[r2SCAN+rVV10] CaZr2TeO8 (Cmmm), +3% biaxial strain in the (001) plane: volume = 13 Å³ per atom
[DFT-LDA] 3R-TaS2 (R3m), under uniaxial strain of -3% in the [0001] direction, other dimensions fixed: density of states within about 0.2 eV of the Fermi level = 0.756 states/eV per atom, mean Fermi velocity = 2.925 10⁵ m/s, energy relative to the unstrained cell = 3.513 meV/atom, uniaxial stress, positive in tension = -2.137 GPa
[r²SCAN] NbZr3C4 (Pmmm), in the NbTi3C4 lattice: resistivity at 300 K = 10 μΩ cm
[optPBE-vdW] Mg4Al (Immm): theoretical band gap = 0.0 eV